With r2SCAN, we obtain for beta-PdH a relative energy of the zinc-blende phase of -51 meV/atom.

With r2SCAN, we obtain for NaCl-type MgSe a relative energy of the zinc-blende phase of -6 meV/atom.